First-principles data

reaction W((CH3)3CN)* → W(CH3C(CH2)(CH3)N)* + H* on W(110); harmonic transition-state theory on rev-vdW-DF2 (remark: this method missed its lab check on barriers; the barrier may be too low, as DFT didn't follow the whole path); common logarithm of the rate constant of the back reaction in s⁻¹ per site, at 300 °C and unit coverages 4.6
the reaction AlH3(N(CH3)3)* → AlH2(N(CH3)3)* + H* on Al/Cu-terminated θ-CuAl2(101); harmonic transition-state theory on r2SCAN+rVV10//rev-vdW-DF2 (remark: the same calculation in rev-vdW-DF2 missed its lab check on barriers; the path may not begin at the reactant's pose; it probably has a faster way to split); common logarithm of the rate constant of the back reaction in s⁻¹ per site, at 300 °C and unit coverages 8.2; reactive sticking coefficient at 300 °C (log10) 0.0
decomposition of SiH$_2$I$_2$* to SiHI$_2$* + H* on the Co/Si termination of CoSi(100) in the presence of preadsorbed cobalt (20.5 atoms/nm²), 1.17 nm² cell; harmonic transition-state theory on r2SCAN+rVV10//rev-vdW-DF2 (remark: the same calculation in rev-vdW-DF2 missed its lab check on clean surfaces' barriers; the energy of spin polarization is rev-vdW-DF2's; an adsorbed state may be short-lived; the saddle is mainly another motion than the bond's breaking; the slab's lower magnetic state isn't used; further bonds break past the saddle); common logarithm of the rate constant of the back reaction in s⁻¹ per site, at 300 °C and unit coverages -5.4
the reaction SiH4* → SiH3* + H* on Ru(0001) precovered with 3.1 Me-amd per nm², 1.59 nm² cell, Me-amd: N,N'-dimethylacetamidinate; harmonic transition-state theory on optB88-vdW//rev-vdW-DF2 (remark: the same calculation in rev-vdW-DF2 missed its lab check on clean surfaces' barriers); common logarithm of the rate constant of the back reaction in s⁻¹ per site, at 300 °C and unit coverages 6.3
reaction AlH2(acac)* → AlH(acac)* + H* on Al-terminated Ni2Al3(10-11), acac: acetylacetonate; harmonic transition-state theory on rev-vdW-DF2 (remark: this method missed its lab check on barriers); common logarithm of the rate constant of the back reaction in s⁻¹ per site, at 300 °C and unit coverages 9.6; reactive sticking coefficient at 300 °C (log10) 0.0
SiH$_3$CH$_3$* dissociation to SiH$_2$CH$_3$* + H* on the (111) face of Si-terminated NiSi$_2$ carrying 1.7 PF$_3$ per nm², 1.15 nm² cell; harmonic transition-state theory on optB88-vdW//rev-vdW-DF2 (remark: the same calculation in rev-vdW-DF2 missed its lab check on clean surfaces' barriers; an adsorbed state may be short-lived); common logarithm of the rate constant of the back reaction in s⁻¹ per site, at 300 °C and unit coverages -1.7
elementary step AlI$_2$* + * → AlI* + I* on NiAl(100) with Al termination; harmonic transition-state theory on rev-vdW-DF2 (remark: this method missed its lab check on barriers); common logarithm of the rate constant of the back reaction in s⁻¹ per site, at 300 °C and unit coverages 6.5
N2H4* decomposition to 2 NH2* on the acetylacetonate-covered Mo(110) surface (2.3 ligands/nm²), 1.75 nm² cell, acac: acetylacetonate; harmonic transition-state theory on rev-vdW-DF2 (remark: this method missed its lab check on clean surfaces' barriers; the layer rearranges into a lower form than its reference; the layer has a lower arrangement that the search missed); common logarithm of the rate constant of the back reaction in s⁻¹ per site, at 300 °C and unit coverages -11.1
reaction Ni(CH2CHCH)(Cp)* → Ni(Cp)* + CH2CHCH* on Ni/Si-terminated NiSi(010) (axes b < a < c); harmonic transition-state theory on r2SCAN+rVV10//rev-vdW-DF2 (remark: the same calculation in rev-vdW-DF2 missed its lab check on barriers); common logarithm of the rate constant of the back reaction in s⁻¹ per site, at 300 °C and unit coverages -1.0
the reaction Al(C2H5)(EtCp)* → Al(C2H5)* + (EtCp)* on Al/Ru-terminated RuAl(110); harmonic transition-state theory on r2SCAN+rVV10//rev-vdW-DF2 (remark: the same calculation in rev-vdW-DF2 missed its lab check on barriers; the slab's lower magnetic state isn't used); common logarithm of the rate constant of the back reaction in s⁻¹ per site, at 300 °C and unit coverages 5.1
reaction Ir(EtCp)(chd)* → Ir(cyclo[C(CH2CH2)CHCHCHCH])(chd)* + H* on Ir(100), chd: 1,3-cyclohexadiene; harmonic transition-state theory on RPBE//rev-vdW-DF2 (remark: an adsorbate's ring lies on the surface, and has nearly left its metal); common logarithm of the rate constant of the back reaction in s⁻¹ per site, at 300 °C and unit coverages -15.9
reaction SiH3CH3* → CH3* + SiH3* on Si-terminated IrSi(011) (axes b < a < c) precovered with 5.1 F per nm², 1.57 nm² cell; harmonic transition-state theory on optB88-vdW//rev-vdW-DF2 (remark: the same calculation in rev-vdW-DF2 missed its lab check on clean surfaces' barriers; the barrier may be too high, as the path starts above the reactants' lowest state; the surface itself rearranges; the layer rearranges into a higher form than its reference, and a lower one may exist); common logarithm of the rate constant of the back reaction in s⁻¹ per site, at 300 °C and unit coverages -16.5; log₁₀ of the reaction probability per gas-surface collision at 300 °C, without blocking by the layer -22.7
the reaction Mo(CO)6* → Mo(CO)5* + CO* on Mo/Si-terminated tetragonal MoSi2(110); harmonic transition-state theory on rev-vdW-DF2 (remark: this method missed its lab check on barriers; a pose with a barely broken bond is lower; DFT didn't follow the whole path; the saddle is mainly another motion than the bond's breaking); common logarithm of the rate constant of the back reaction in s⁻¹ per site, at 300 °C and unit coverages -11.7
SiH$_2$Cl$_2$* dissociation to SiH$_2$Cl* + Cl* on the Ru/Si termination of CsCl-type RuSi(110), Cl-precovered at 7.2 nm⁻², 0.97 nm² cell; harmonic transition-state theory on optB88-vdW//rev-vdW-DF2 (remark: the same calculation in rev-vdW-DF2 missed its lab check on clean surfaces' barriers; the saddle has no imaginary mode on a rigid slab; the surface itself rearranges; the layer rearranges into a higher form than its reference, and a lower one may exist; the saddle is mainly another motion than the bond's breaking); common logarithm of the rate constant of the back reaction in s⁻¹ per site, at 300 °C and unit coverages 7.3; log₁₀ of the reaction probability per gas-surface collision at 300 °C, without blocking by the layer -6.7
splitting of surface-bound SiH$_2$I$_2$ into adsorbed SiHI$_2$ and one hydrogen adatom on the silicon-terminated (110) face of Mo$_3$Si precovered with 5.9 iodine atoms per square nanometer, 1.35 nm² cell; harmonic transition-state theory on RPBE//rev-vdW-DF2 (remark: the layer rearranges into a higher form than its reference, and a lower one may exist); common logarithm of the rate constant of the back reaction in s⁻¹ per site, at 300 °C and unit coverages 10.8
the reaction Mo((CH3)3CNH)((CH3)3CN)N* → Mo((CH3)3CN)N* + (CH3)3CNH* on Mo/N-terminated β-Mo2N(001); harmonic transition-state theory on RPBE//rev-vdW-DF2 (remark: the program warned about an electronic state); common logarithm of the rate constant of the back reaction in s⁻¹ per site, at 300 °C and unit coverages 9.5